Computed values

crystal & case & theory & remark & net charge on the attacked Se by Bader partitioning [e] & Bader charge q(Se) of the leaving atom [e] \\
\hline
amorphous GeSe2 & reaction Se-Se + HF → Se-F + H-Se of one molecule with one Se-Se bond, at one 2.41 Å bond picked for a low transition state and for a low product, with the attacked Se bonded to 1 Ge and 1 Se, and the leaving Se to 1 Ge and 1 Se at an angle of 86° to the bond, before the molecule comes & r2SCAN+rVV10 & a learned potential made the glass & -0.24 & -0.33 \\